Computed values

- C15 HfNi2 (Fd-3m), Au substituting for Ni, 1 in 16: LDA (remark: doubtful: it includes the strain energy of another functional's geometry) energy of substitution 0.55 eV
- ordered TaAs0.75P0.25 (C2), Sb on the As site (site 2 of 2), 1 in every 12 substituted: r2SCAN energy of substitution 1.82 eV
- K2Se (potassium selenide) (I4/mmm), Cl on the Se site, (001)-oriented, in-plane biaxial strain of +1.5%, 1 of 8 sites doped: MACE-MPA-0 (machine-learned potential) (remark: doubtful) energy of substitution -0.49 eV
- HfTaMoSi6 (P2), W substituting for Ta, 1 in 4: PBE (remark: doubtful: it includes the strain energy of another functional's geometry) energy of substitution 0.75 eV